Computed values

formula  space group  functional  result
ScTi2Ru4Bi  I4/mmm  RPBE  DFT-RPBE adsorption energy E_ads of N -1.16 eV
Lu3Y3NiCuGe4(010)  P2/c  RPBE  DFT-RPBE adsorption energy E_ads of N -0.94 eV
ReNi23Si8(111)  P4/mmm  RPBE  DFT-RPBE adsorption energy E_ads of N -0.71 eV; DFT-RPBE adsorption energy E_ads of O -0.99 eV; DFT-RPBE ΔΔE_ads(N − O) 0.28 eV
ZnMnSnO4(001)  P4122  RPBE  DFT-RPBE adsorption energy E_ads of N 1.93 eV